First-principles data

We ran r2SCAN+rVV10 on the B_Al–Sc_Al complex at a (101̄0)-oriented 180° domain wall in wurtzite-phase AlN ({10-10} inversion domain boundary, IDB* structure, charge state q = 0, defect at (0.333, 0.667, 0) and (-0.667, -0.333, 0) in fractions of the nonpolar parent cell, defect coverage one per 93 Å²) and found that its shortest B bond length at the most stable site at the domain wall is 1.60 Å, its Q_B(B), lowest-energy site at the wall is 2.20 e, its shortest Sc bond length at the most stable site at the domain wall is 2.00 Å, its Q_B(Sc), lowest-energy site at the wall is 1.89 e, its minimum B bond length in the lower-energy domain is 1.61 Å and its Q_B(B), lower-energy domain is 2.18 e.
When B_Al at the 180° (213̄0) domain wall in wurtzite AlN (IDB* wall with kinks 2½ cells apart that move as it steps, under +4% biaxial strain transverse to the polar axis, one defect of charge 0 per 83 Å² of wall) is calculated with r2SCAN+rVV10, the shortest B bond length at the most stable site at the domain wall is 1.52 Å, the Q_B(B), lowest-energy site at the wall is 2.24 e, the minimum B bond length in the lower-energy domain is 1.60 Å and the Q_B(B), lower-energy domain is 2.13 e.